Within DFT-PBEsol, volume diffusion of N in BCC W (remark: the same calculation in r2SCAN missed its lab check) is found to have an energy of the substitutional N above the most stable state of N there of 0.80 eV and an energy of the interstitial N above the most stable state of N there of 0.00 eV.
An O atom (bonded to 2 In and 1 Ga; 3.32 Å from the defect) at an O vacancy holding one H (charge -1; as H on metal; the missing O was bonded to 1 In, 1 Ga and 2 Zn; nearest metals Ga at 1.8 Å, Zn at 2.1 Å, In at 2.4 Å, Zn at 2.7 Å and Ga at 3.2 Å) in amorphous In-Ga-Zn-O (In:Ga:Zn = 3:2:1) was studied in DFT-r2SCAN (remark: not checked against measurements; a learned potential made the glass; it may ionize in a larger cell; metals trap two of the electrons, and in HSE06 such forms are almost never as stable as charge +1; without the cell's charged background, about 0.2 eV higher per unit of positive charge; with the core hole its sign may differ), where its initial-state O 1s binding-energy shift (relative to its element's mean in the defect-free film) equals -0.06 eV and its initial-state O 1s binding-energy shift (relative to the same atom without the defect) equals 0.00 eV.
octafluorocyclobutane adsorbed on chlorinated monoclinic HfO2(-111), with 2.3 terminal Cl and 6.9 bridging Cl per nm² (associative (non-dissociative) adsorption at 0.76 nm⁻²) was studied in r²SCAN+rVV10 (remark: not checked against measurements), where its adsorption energy (negative if bound) equals -0.36 eV.
a single adatom of Au at a step of type A (square microfacet) on Zn(0001) was studied in DFT-PBEsol (remark: the same calculation in r2SCAN+rVV10 missed its lab check on barriers), where its hopping barrier on the upper terrace equals 0.070 eV, its hopping barrier along the step's foot equals 0.348 eV, its barrier for descending the step by a hop, from its upper edge equals 0.052 eV and its Ehrlich-Schwoebel barrier by a hop (descent saddle less terrace saddle) equals -0.137 eV.
The band of the C-C stretch of CH3 bonded to C (mixed with the N-C stretch of CH2 bonded to C and N; rock of CH3 bonded to C; the lower in wavenumber of 2 such; 3 modes per cell) at the reacting site after the step N-H* + Hf(NEtMe)4 → N-Hf(NEtMe)3* + HNEtMe on AlN(10-10) slab with a single H adsorbed on every top-layer N and a single NH2 on every top-layer Al (A_cell = 0.9 nm²) was studied in DFT-PBEsol (remark: the product may have lower forms), where its mean length of the stretching bonds equals 1.524 Å.
Within r²SCAN+rVV10, initially bare Pd(111), after adsorbing 15.3 F per nm² (0.79 nm² cell) (remark: a rebuilt layer, which a real surface needn't reach; its electronic state is in doubt; r2SCAN+rVV10's magnetism here may be an artefact) is found to have a mean Bader charge before the modification (lifted surface Pd bonded to 4 F of the added atoms) of -0.04 e, a mean Bader charge after the modification (lifted surface Pd bonded to 4 F of the added atoms) of 1.18 e, a mean length of the intact back bonds to Pd before the modification (lifted surface Pd bonded to 4 F of the added atoms) of 2.751 Å and a mean length of the intact back bonds to Pd after the modification (lifted surface Pd bonded to 4 F of the added atoms) of 3.119 Å.
The Cr_Ta–v_Ta complex in θ-TaN (in the energetically most favorable arrangement on its migration route) was studied in DFT-PBEsol (remark: not checked against measurements), where its lowest principal value of the elastic dipole (positive if it expands the crystal) equals -34.2 eV, its middle principal value of the elastic dipole (positive if it expands the crystal) equals -14.9 eV and its highest principal value of the elastic dipole (positive if it expands the crystal) equals -9.9 eV.
Within DFT-HSE06, the Ga_Si–Sn_Si complex in diamond cubic Si (Fd-3m) (ground-state structure at each charge state q) (remark: the pair may not be bound) is found to have a lowest principal value of the elastic dipole (positive if it expands the crystal) (charge -1, Fermi level at the valence band top) of 8.5 eV, a middle principal value of the elastic dipole (positive if it expands the crystal) (charge -1, Fermi level at the valence band top) of 9.1 eV and a highest principal value of the elastic dipole (positive if it expands the crystal) (charge -1, Fermi level at the valence band top) of 9.1 eV.
initially bare GaAs(110), after adsorbing 8.9 O per nm² (1.35 nm² cell) was studied in r²SCAN+rVV10 (remark: a rebuilt layer, which a real surface needn't reach), where its number of broken back bonds in the cell equals 12.
rutile GeO2 (P42/mnm) doped with Ti on 2.08% of the Ge sites (7.5×10²⁰ cm⁻³) (neutral dopants in a periodic supercell, undoped r2SCAN lattice parameters, without SOC) was studied in LAK on r²SCAN geometries (remark: not checked against measurements), where its calculated mean energy of the Ti d level in the gap (above the valence band edge) equals 2.90 eV, its calculated bottom of the Ti d level in the gap (above the valence band edge) equals 2.90 eV, its calculated top of the Ti d level in the gap (above the valence band edge) equals 2.90 eV, its filling of the Ti d level in the gap equals 0.0 % and its share on Ti of the Ti d level in the gap equals 86 %.
ZnO (wurtzite), Be content 25% of cation sites (-3% biaxially strained (0001) film, disorder represented by a single Zn36Be12O48 SQS, concerted polarization flip through the flat-layered hexagonal structure) was studied in DFT-PBEsol (remark: not checked against measurements), where its switching barrier equals 289.5 meV per formula unit, its energy of the reversed state relative to the start, with the dopants left in place equals -3.4 meV per formula unit and its spontaneous polarization (half the charge switched along c) equals 104.4 μC/cm².
Within optB88-vdW//rev-vdW-DF2, the reaction AlCpCl2* → AlCpCl* + Cl* on Al-terminated Ni2Al3(10-11) (remark: this method puts whole depositions too far uphill) is found to have a reaction energy (each species adsorbed separately) of -0.09 eV.
Ru on Ga's site in CuAu-I ordered InGaAs2 (P-4m2) (net spin 0 μB at charge +1 and 1 μB at charge 0) was studied in HISS (remark: such values missed their lab check), where its emission width at 0 K (electron capture at charge +1) equals 0.13 eV and its emission width at 0 K (hole capture at charge 0) equals 0.14 eV.
CH3CH(CH3)OH(ads) → CH3C(CH3)OH(ads) + H(ads) on MeCp-covered Rh(111) (1.9 MeCp/nm²) (lateral cell area: 1.57 nm²) was studied in RPBE//rev-vdW-DF2 (remark: the reactant is unbound in this method, so this means little), where its activation barrier from the adsorbed reactant equals 1.16 eV.
Within r²SCAN+rVV10, the layered Ruddlesden-Popper perovskite Sr5Zr4O13 (unstressed polar Cmc2₁ phase, ideal Ruddlesden-Popper axes with a ≤ b) (remark: not checked against measurements) is found to have a mean bond angle at the anions that join octahedra of 156.4 degrees and a largest deviation of a cell angle from 90° of 0.2 degrees.
An N dangling bond (backed by three Ga) (charge -1; 0.8 Å into the GaN from the interface; nearest its centre are N at 0.0 Å, Ga at 1.8 Å and Ga at 1.8 Å) in a stack of SiO2/GaN(1-100) interface was studied in PBEsol on HSE06 geometries (remark: atoms' shifts narrowly missed their lab check; one small model of the interface), where its initial-state O 1s binding-energy shift caused by the defect (one atom 3.6 Å from the defect's centre) equals -0.58 eV.